- Ni₂TeS₂ (space group No. 2): r2SCAN+rVV10 maximum local magnetic moment 0.32 Bohr magnetons, volume magnetization μ0M 0.01 T, modulus of the electron spin polarization P(EF) 22 %